First-principles data

Crystal; Space group; Method; Remark; Result
ordered TiSnTe0.5S1.5Se2; P1, no. 1; optB86b-vdW; doubtful; hole mass (harmonic mean over directions) 0.782 m_e
RbSnGaF6; P1, no. 1; DFT (r2SCAN); doubtful; "hole mass (harmonic mean over directions) 2.416 m_e; shear modulus (Hill average) 13.95 GPa; Young's modulus (Hill average) 34.62 GPa; Poisson's ratio (Hill average) 0.241; longitudinal speed of sound in a polycrystal 3.037 km/s"
ScBa2TaO6; Amm2, no. 38; DFT (r2SCAN); doubtful; hole mass (harmonic mean over directions) 1.676 m_e
SrCaSnO4; Pmc21; PBEsol+D3; doubtful; hole mass (harmonic mean over directions) 1.787 m_e
BaSrPBr; R3m; hybrid DFT (HSE06); doubtful; hole mass (harmonic mean over directions) 2.848 m_e
HfSn2S5Se; Cm, no. 8; DFT (r2SCAN); doubtful; hole mass (harmonic mean over directions) 0.402 m_e
NbIO4F2; P1, no. 1; SCAN+rVV10; doubtful; hole mass (harmonic mean over directions) 1.316 m_e
AgScS2; P-4m2; r2SCAN+SOC; -; hole mass (harmonic mean over directions) 1.150 m_e
CsAgPo; P4/nmm, no. 129; rSCAN; doubtful; hole mass (harmonic mean over directions) 0.472 m_e
Al2SnSe; I-42d, no. 122; EV93; doubtful; hole mass (harmonic mean over directions) 0.372 m_e
Rb2K3LiO2Te; Pmm2; DFT (r2SCAN); doubtful; hole mass (harmonic mean over directions) 2.589 m_e
ordered Sc0.25Ga0.5Al0.25N; Pmm2, no. 25; r2SCAN+D3(BJ); doubtful; hole mass (harmonic mean over directions) 1.356 m_e